Computed values

Calculations on Ag2CdSiS4 [Pmn21] (+2.4% shear strain between [010] and [100]) with PBEsol+D3(BJ) yield a strain energy per atom of 0.354 meV per atom and a shearing stress of 0.227 GPa. With r²SCAN, we obtain for Mg3Ga [No. 221] a ρ of 2.949 g/cc, a mean nearest-neighbour (NN) spacing of 3.051 angstrom, a lattice parameter along the a axis of 4.314 angstrom and a mean bond length between the Ga site and its 12 nearest neighbours of 3.051 angstrom. Calculations on Ga2Al5P4Sb3 [R3m] with PET-OMat-S (machine-learned potential) yield a c44 of 29.86 GPa, a Poisson's ratio (Hill) of 0.266, a Vickers hardness HV from an empirical formula of 5.096 GPa, a polycrystalline P-wave velocity of 5.356 km s⁻¹, a vt (polycrystal) of 3.026 km s⁻¹ and a Debye temperature (elastic) of 344.7 K. With r²SCAN, we obtain for InAlO3 [No. 160] (+1.5% [11-20] uniaxial strain) (remark: without LO-TO splitting) a top zone-centre optical mode of 671 cm-1.